{"compound": "amorphous InGaZnO_x (In/Ga/Zn molar ratio 1/1/2)", "system": "Zn atom (neighbours O at 1.92, 1.97 and 2.04 Å; H at 1.67 Å; nearest metal In at 3.07 Å; 1.67 Å from the defect) at an O vacancy holding one H (charge -1; as H on metal; the missing O was bonded to 3 In and 1 Zn; nearest metals Zn at 1.9 Å, In at 2.2 Å, In at 2.6 Å, In at 3.1 Å and Zn at 3.7 Å)", "method": "DFT (r2SCAN)", "remark": "not checked against measurements; a learned potential made the glass; metals trap two of the electrons, and in HSE06 such forms are almost never as stable as charge +1; includes a lasting rearrangement of the glass; without the cell's charged background, about 0.2 eV higher per unit of positive charge; with the core hole its sign may differ", "initial-state Zn 1s binding-energy shift (relative to its element's mean in the defect-free film) [eV]": 0.59, "initial-state Zn 1s binding-energy shift (relative to the same atom without the defect) [eV]": 0.52}
{"compound": "Ga2O3 with an amorphous structure", "system": "Ga atom (bonded to 5 O; to 6 O without the defect; 2.59 Å from the defect) at interstitial H (charge -1; as H on metal; nearest metals Ga at 1.6 Å, Ga at 1.7 Å, Ga at 2.5 Å, Ga at 2.6 Å and Ga at 3.2 Å)", "method": "DFT (r2SCAN)", "remark": "not checked against measurements; a learned potential made the glass; usually not the lowest form at this charge; without the cell's charged background, about 0.2 eV higher per unit of positive charge; with the core hole its sign may differ", "initial-state Ga 1s binding-energy shift (relative to its element's mean in the defect-free film) [eV]": -0.04, "initial-state Ga 1s binding-energy shift (relative to the same atom without the defect) [eV]": -0.07}
{"compound": "a-InGaZnO4 (low density, 4.75 g/cc)", "system": "Zn atom (bonded to 4 O; 3.29 Å from the defect) at an O vacancy (charge +2; the missing O was bonded to 1 In and 3 Zn; nearest metals In at 2.0 Å, Zn at 2.0 Å, Zn at 2.3 Å, Zn at 3.1 Å and Zn at 3.2 Å)", "method": "DFT (r2SCAN)", "remark": "such values missed their lab check; a learned potential made the glass", "quadrupole coupling C_Q of ⁶⁷Zn [MHz]": -22.2, "field-gradient asymmetry η": 0.64}
{"compound": "Mo(110) with a terrace F density of 3.6 per nm²", "system": "etch step *MoO2F + *F → MoO2F2(g) (the Mo is an adatom, and takes F from the terrace), 1.12 nm² supercell", "method": "r2SCAN+rVV10", "zero-point correction to the activation barrier (from the start of the path) [eV]": 0.00}
{"compound": "Hf(MeCp)2Me(OMe) adsorbed on 4H-SiC(0001), with one OH on each top Si atom", "system": "coverage 0.56 per nm², intact", "method": "HSE06-D3//r2SCAN+rVV10", "remark": "not checked against measurements; an idealized termination", "adsorption energy (negative if bound) [eV]": -0.78}
{"compound": "a-In-Zn-O (cation ratio In:Zn = 5:1)", "system": "In atom (bonded to 5 O at 2.07 to 2.30 Å), non-defective cell, melt-quench realization 2", "method": "DFT (r2SCAN)", "remark": "such values missed their lab check, which had only other elements; a learned potential made the glass", "quadrupole coupling C_Q of ¹¹⁵In [MHz]": -218, "field-gradient asymmetry η": 0.61}
{"compound": "reaction Ti(CH3CH(CH2)CH3)CpCl2* + H* → TiCpCl2* + CH3CH(CH3)CH3* on Al-terminated γ-TiAl(110)", "method": "optB88-vdW//rev-vdW-DF2", "remark": "the same calculation in rev-vdW-DF2 missed its lab check; the barrier may be far too high, as the path may not begin at the reactant's lowest pose", "activation barrier from the separately adsorbed reactants [eV]": 1.32}
{"compound": "beta-N4Si3", "space_group": "P63/m, hexagonal", "system": "aluminum-for-silicon substitution (Al(Si))", "method": "r2SCAN with HSE06 band edges", "remark": "this method missed its lab check on levels", "zero phonon line (electron capture at charge 0) [eV]": 4.89, "relaxation energy (electron capture at charge 0) [eV]": 0.58, "mean phonon energy (electron capture at charge 0) [meV]": 91, "lower bound on the Huang Rhys factor (electron capture at charge 0)": 6.4, "classical barrier to nonradiative capture (electron capture at charge 0) [eV]": 8.03, "emission width at 300 K (electron capture at charge 0) [eV]": 0.56}
{"compound": "OH-terminated amorphous Al2O3 (7.2 OH nm⁻²)", "system": "reaction O-H* + MoOCl4 → O-MoOCl3* + HCl at a full inhibitor layer of aniline (bound by aniline + OH* → C6H6N* + H2O; 4.5 per nm²), 1.11 nm² supercell, gas pressure 10 Pa", "method": "transition-state theory on HSE06-D3(BJ)//r2SCAN+rVV10", "remark": "not checked against measurements; from a constrained structure, not a true saddle; its electronic state is in doubt; one patch of a glass that a learned potential made; the adsorbed precursor is ionized, so this holds only at about one per cell; the slab has a lower form; with estimated vibrations", "Arrhenius activation energy of the reaction from the adsorbed state (400 °C) [eV]": 2.86, "log10 of the rate constant of the reaction from the adsorbed state in s⁻¹ (400 °C)": -9.4}
{"compound": "amorphous InGaZnO_x (In/Ga/Zn molar ratio 4/1/1)", "system": "O atom (neighbours Ga at 1.83 Å (which has 4 O), In at 2.10 Å (3 O), In at 2.32 Å (5 O); 3.21 Å from the defect) at an O vacancy (charge +1; the missing O was bonded to 2 In and 1 Ga; nearest metals In at 1.5 Å, Ga at 2.6 Å, In at 2.7 Å, Zn at 3.2 Å and In at 4.7 Å)", "method": "HSE06 on r2SCAN geometries", "remark": "not checked against measurements; a learned potential made the glass; this form is never the stable one in HSE06", "isotropic ¹⁷O hyperfine coupling [MHz]": -41.7, "principal ¹⁷O hyperfine value (smallest in size) [MHz]": -30.5, "principal ¹⁷O hyperfine value (middle in size) [MHz]": -30.6, "principal ¹⁷O hyperfine value (largest in size) [MHz]": -63.9}
{"compound": "hexagonal BaGeZn", "space_group": "P63/mmc, hexagonal", "system": "structure optimized with r2SCAN", "method": "DFT (r2SCAN)", "product ρλ of resistivity and mean free path (constant mean free path, along a) [×10⁻¹⁶ Ω m²]": 57.0, "product ρλ of resistivity and mean free path (constant mean free path, along c) [×10⁻¹⁶ Ω m²]": 137, "product ρλ of resistivity and mean free path (constant mean free path, from the conductivity's mean over directions) [×10⁻¹⁶ Ω m²]": 70.8}
{"compound": "an isolated pair of neutral Co and Ni atoms", "system": "lowest electronic state found, relative to the separate atoms", "method": "scalar-relativistic LDA", "remark": "not checked against measurements", "interaction energy (0.25 Å apart) [eV]": 8040.9, "interaction energy (0.3 Å apart) [eV]": 5193.3, "interaction energy (0.35 Å apart) [eV]": 3540.6, "interaction energy (0.4 Å apart) [eV]": 2465.6, "interaction energy (0.45 Å apart) [eV]": 1683.7, "interaction energy (0.5 Å apart) [eV]": 1170.7}
{"compound": "gas-phase reaction BiMe3 + HF → BiMe2F + CH4", "method": "ωB97M-V//PBE0-D3(BJ)", "remark": "not checked against measurements", "reaction enthalpy at 298 K [kJ/mol]": -82.9, "Gibbs energy of reaction at 298 K and 1 bar [kJ/mol]": -85, "Gibbs energy of reaction at 500 K and 1 bar [kJ/mol]": -85, "Gibbs energy of reaction at 700 K and 1 bar [kJ/mol]": -85}
{"compound": "S substituting for Al at the RuAl(110)/Ti-terminated TiN(111) coincidence interface", "system": "one solute atom per 1.64 nm², with TiN strained 1.7% and -1.2% to fit a 13:21 surface-cell match at 11.3° rotation", "method": "RPBE", "remark": "the same calculation in r2SCAN missed its lab check; an idealized interface, with no sites tried inside the TiN; the conductor would break within itself first", "Rice-Wang change in the work of separation per solute atom (negative if embrittling) (solute on the TiN fracture surface) [eV]": -0.80}
{"compound": "CH2C(O)CHC(CH)O(ads) on I-precovered Rh(111) with an I areal density of 3.0 × 10^14 cm⁻²", "system": "supercell area of 1.01 nm²", "method": "RPBE//rev-vdW-DF2", "remark": "the same calculation in rev-vdW-DF2 missed its lab check on clean surfaces", "formation energy (against CH4(g), H2O(g) and H2(g)) [eV]": 8.27, "change in adsorption energy from the clean surface (positive if weaker) [eV]": 0.39}
{"compound": "cubic AuLi2Sb", "space_group": "F-43m, cubic", "system": "structure optimized with r2SCAN", "method": "DFT (PBEsol)", "remark": "the lattice has imaginary phonons at 295 K in one or more functionals", "mean Fermi velocity [×10⁵ m/s]": 7.48}